With DFT-r2SCAN, we obtain for the (20-21) surface plane of hexagonal Mo2Tc2C3 (molybdenum technetium carbide) (space group P63/mmc) a WF of 4.9 eV.